Simulation summary

ordered W₀.₅Mo₀.₅S₁.₇₅Se₀.₂₅ (No. 8), (100) in-plane biaxial strain of -2.4% by GFN1-xTB (tight binding) -> hole mass (harmonic mean over directions) 1.055 m_e
ordered Zr₀.₅Ti₀.₅Br₁.₅Cl₁.₅ (No. 157) by PBE+D3(BJ) -> density of states within about 0.2 eV of the Fermi level 0.537 states/eV per atom, spin polarisation near the Fermi level 80.27 %, largest spin moment on one atom 0.322 μB
Al₃NP₂ (No. 156) by r2SCAN -> lowest optical phonon at the zone centre (negative if imaginary) 99.89 cm⁻¹
Li₃Ag (No. 139) by PBE+D3(BJ) -> volume 15.4 Å³/atom
RbKCl2 (P4/mmm), +1.5% uniaxial strain along [100], other dimensions held by HSE06 -> theoretical band gap 6.14 eV
HfNi₃Si₂Ge₂ (No. 6), external pressure of 3 GPa by LDA -> volume 13.8 Å³/atom
face-centered cubic aluminium by PBEsol -> bulk modulus 83 GPa [experimental value: bulk modulus 76 GPa (polycrystal, average value)]
rutile chromium(IV) oxide, relaxed from the Pnnm structure by PW91 (remark: doubtful: it includes the strain energy of another functional's geometry) -> formation energy -2.01 eV/atom [experimental value: formation enthalpy -582.8 kJ/mol (298 K)]
L10 NiFe (No. 123) by PBEsol -> density of states within about 0.2 eV of the Fermi level 0.631 states/eV per atom, mean Fermi velocity 4.768 10⁵ m/s, spin polarisation near the Fermi level -49.94 %, largest spin moment on one atom 2.677 μB [experimental value: Fe0.5Ni0.5 (alloy, Fm-3m): ordered moment 2.6 μB (for Fe, neutron diffraction and magnetometry)]
Mo4Se7S, sheet, +1% biaxial strain in its plane by PW91 -> hole mass (harmonic mean over directions) 0.630 m_e
BaFe₂Se₃ (No. 63) by PET-OMat-S (machine-learned potential) -> formation energy -0.82 eV/atom
ordered Cd₀.₅Zn₀.₅Te (No. 156), (0001) in-plane biaxial strain of +1.5% by PBEsol+D3 -> hole mass (harmonic mean over directions) 0.220 m_e, energy relative to the unstrained cell 3.688 meV/atom, mean in-plane stress, positive in tension 1.273 GPa
Sr₂PbZrO₆ (No. 225) by r2SCAN -> electron effective mass 0.38 m_e
Ca₂HfSnO₆ (No. 225) by r2SCAN+rVV10 -> theoretical band gap 4.15 eV
PbSnS₂, two-dimensional structure, under an in-plane biaxial strain of +1.5% by PBEsol -> hole mass (harmonic mean over directions) 0.525 m_e
L21 Ni₂MnSn by BLYP -> theoretical band gap 0.00 eV